{"compound": "grain boundary diffusion of N along the Σ5 (210)[001] symmetric tilt grain boundary in fcc Ir", "method": "DFT-r2SCAN", "remark": "this method missed its lab check", "substitutional N energy relative to the most stable N site there [eV]": 0.42, "energy of interstitial N above the most favourable N configuration there [eV]": 0.00}
{"compound": "ordinary Si–Si bond in the vicinity of the Si(001)/Si4O5N2 interface", "system": "1.0 Å into the Si from interface 1, total charge 0, reaction: Si-Si + H2S → Si-SH + H-Si", "method": "DFT-r2SCAN", "remark": "one path at one site in one model; only H's modes are counted; not checked against measurements", "change in forward barrier height due to zero-point energy, for hydrogen [eV]": -0.093, "ΔE_ZPE‡ (forward, D) [eV]": -0.066, "zero-point shift of the backward barrier, protium [eV]": -0.067, "zero-point shift of the backward barrier, ²H [eV]": -0.047, "zero-point energy of the products minus that of the reactants, with hydrogen [eV]": -0.027, "ZPE correction to the reaction energy (D) [eV]": -0.019}
{"compound": "Zn2SnO4 (P4122) with W at 6.25% of the Sn positions and a dopant density of 7.7×10^20 cm^-3", "system": "periodic dopants in charge state q = 0, undoped lattice parameters from r2SCAN, w/o SOC", "method": "TASK on r2SCAN geometries", "remark": "not checked against measurements; dopant states pin the Fermi level, so the carrier count is an estimate", "average energy of the lowest majority-spin W d-like level in the conduction band referenced to the VBM [eV]": 3.49, "low-energy edge of the first majority-spin tungsten d level in the conduction band, referenced to the valence band top [eV]": 3.43, "top of the lowest spin-majority W d-derived band in the CB, measured from the VBM [eV]": 3.51, "occupancy of the lowest majority-spin W d resonance in the conduction band [%]": 52, "W-projected weight of the lowest spin-majority W d state in the conduction band [%]": 67}
{"compound": "hydrogen transfer to the surface (Si3H8* → SiH3SiH2SiH2* + H*) on Si-terminated NbSi2(10-12) with an initial Si adatom density of 13.7 nm⁻²", "system": "1.53 nm² of surface per periodic cell", "method": "rev-vdW-DF2", "remark": "the layer has a lower arrangement that the search missed", "stretched Si-H bond length in the TS geometry (bond breaking) [Å]": 1.79, "transition-state imaginary-mode wavenumber with immobile slab atoms, sign dropped [cm^-1]": 187, "total net Bader charge of the adsorbed species in the TS geometry [e]": -0.35, "change in forward activation energy on including zero-point energy [eV]": -0.07}
{"compound": "hydroxyl-covered α-Al2O3(0001) bearing 5.1 bridging and 5.1 terminal OH per nm²", "system": "Cl atom (in BCl2; bonded to B; one of 2 alike) of reacted BCl3 (split into BCl2 (on O) and Cl (on Al)), at a coverage of 0.73/nm²", "method": "r2SCAN+rVV10", "remark": "other products may be lower", "d(Cl–B) [Å]": 1.81, "vertical distance above the highest heavy atom of the adsorbate-free surface [Å]": 2.4}
{"compound": "a bilayer of GaSe-type GaInSe2 (Se-In-Ga-Se from the bottom) on SnSe2 in AbC CbbC stacking", "system": "sites lettered from the bottom, anions in capitals, strained to a common lattice", "method": "HSE06-D3(BJ) on r2SCAN+rVV10 geometries", "remark": "not checked against measurements; sensitive to the layer spacing, which this method didn't relax", "energy relative to AbC AccA stacking [meV per unit cell]": 125.65}
{"compound": "a Si dangling bond (backed by three N) with As in place of the Si near the interface of Si3N4 on the polar faces of GaN", "system": "1.0 Å into the amorphous Si3N4 from interface 2, the N face, (000-1), of GaN against Si3N4", "method": "DFT-r2SCAN", "remark": "one site in one model; not checked against measurements", "passivation reaction energy (negative if exothermic) exchanging atoms with grey As and Si (Fermi level at mid-gap of GaN) [eV]": 2.39}
{"compound": "zinc oxide", "system": "N_O center, 1 × 10^20 defects per cm^3, each with charge +1 and 2 unpaired electrons, no phonon scattering by free carriers", "method": "PBEsol (partly with r2SCAN force constants) + T-matrix and Boltzmann transport", "remark": "the same calculation in r2SCAN missed its lab check on dopants that give free carriers; leaves out scattering by the defect's spin or reorientation; from a small supercell, whose images affect the defect strongly; sensitive to a small gap between the defect's levels", "mean inverse phonon lifetime at 1.5 THz from the defect mass difference alone [ns⁻¹]": 0.00077, "mean inverse phonon lifetime at 2 THz from the defect mass difference alone [ns⁻¹]": 0.0024, "mean inverse phonon lifetime at 3 THz from the defect mass difference alone [ns⁻¹]": 0.019, "mean inverse phonon lifetime at 4 THz from the defect mass difference alone [ns⁻¹]": 0.015}